Calculated properties

## K2SrPbSn2O7 (P3)
vdW-DF3-opt1 results
volume: 20.0 Å³ per atom

## TaWNbC3 (P3m1)
PBEsol+DMFT results
largest lasting moment of a d shell in the paramagnet: 0.000 μB
largest instantaneous moment of a d shell: 1.655 μB
mass enhancement of the quasiparticles: 1.022

## Fe6SnSi (P4/mmm), +3.6% uniaxial strain along [110], other dimensions held
r²SCAN results
calculated band gap: 0.00 eV

## LuNiIn2 (Cmcm)
DFT-LDA results
density of states within about 0.2 eV of the Fermi level: 0.428 states/eV per atom